Simulation summary

[vdW-DF3-opt2] BiIn [P4/nmm, tetragonal]: formation energy = 0.00 eV atom⁻¹
[rev-vdW-DF2] K₃H₃O [Cm, monoclinic]: formation energy = -0.76 eV atom⁻¹